BeAg2SiS4 (C2), C2 order; PET-OMAD-S (machine-learned potential); formation energy from the elements -0.48 eV per atom
Cd2HgMg3Te6 (Cm, #8); vdW-DF2 (remark: doubtful: it includes the strain energy of another functional's geometry); formation energy from the elements -0.62 eV per atom
USb (Pm-3m); DFT-PBEsol; formation energy from the elements -0.06 eV per atom [lab value: USb (Fm-3m): formation enthalpy -138.5 kJ/mol (298.15 K, direct reaction calorimetry)]
Ag2S2SiTe2Zn (Pm, #6); hybrid DFT (HSE06); formation energy from the elements -0.36 eV per atom
HfLiRhSn (F-43m, #216); DFT (r2SCAN); formation energy from the elements -0.77 eV per atom
AsB2In3Sb4 (Imm2, #44); rev-vdW-DF2 (remark: doubtful: it includes the strain energy of another functional's geometry); formation energy from the elements 0.31 eV per atom
K2O6RuSc (Fm-3m, #225); MS0; formation energy from the elements -1.90 eV per atom
Hf4Mo (C2/m, #12); PET-OMAD-S (machine-learned potential); formation energy from the elements 0.04 eV per atom
Nb6FePd (Pm-3); r²SCAN+rVV10; formation energy from the elements -0.03 eV per atom
GaSn2V2 (Cmce, #64); DFT-PBE; formation energy from the elements -0.12 eV per atom
Li2O4U (Cmmm, #65); DFT-PBEsol; formation energy from the elements -2.64 eV per atom [lab value: Li2O4U (Pnma): formation enthalpy -1968.2 kJ/mol (298.15 K, weighted average of two calorimetric cycles, solution calorimetry)]
AlRu7 (Fm-3m, #225); SevenNet-0 (machine-learned potential); formation energy from the elements -0.08 eV per atom
B2CoFe2 (P4/mbm, #127); hybrid DFT (HSE06) (remark: doubtful: it includes the strain energy of another functional's geometry); formation energy from the elements -0.16 eV per atom
CaCoFeGeSi (P4mm, #99); DFT (r2SCAN); formation energy from the elements -0.41 eV per atom
Pb2STe2Zn (I4/mmm, #139); DFT-PBEsol; formation energy from the elements -0.25 eV per atom
MoS3SeW (R3m, #160); r²SCAN+D3(BJ) (remark: doubtful: it includes the strain energy of another functional's geometry); formation energy from the elements -0.93 eV per atom